Calculated properties

RPBE//r2SCAN+rVV10 run on amorphous HfO2 with 6.7 OH per nm², reaction O-H* + O-Hf(C5H5)(NMe2)2* → (O)2Hf(C5H5)(NMe2)* + HNMe2 (later ligand exchange; following O-H* + HfCp(NMe2)3 → O-Hf(C5H5)(NMe2)2* + HNMe2; the grafted Hf is bonded to one O and one OH of the surface), 1.19 nm² cell (remark: not checked against measurements; includes a rearrangement after desorption; one patch of a glass that a learned potential made) finished: ΔE_des of the gaseous product = -0.79 eV
rev-vdW-DF2 run on AlH(CH₃)₂ on Al/Ni-terminated NiAl(110) with 7.5 preadsorbed Cl atoms/nm², 0.94 nm² cell (remark: this method missed its lab check on clean surfaces; the layer rearranges into a higher form than its reference, and a lower one may exist) finished: chemisorption or physisorption energy (negative if bound) = -1.65 eV, adsorption energy difference from the bare surface (positive if weaker) = 0.14 eV